rhombohedral Cd2SeTe in R3m, No. 160, neutral selenium-site vacancy, cell size N_atoms = 28 / PBEsol / average outward displacement of the defect's nearest neighbors: -0.235 angstrom / largest displacement magnitude among host-lattice atoms: 1.209 angstrom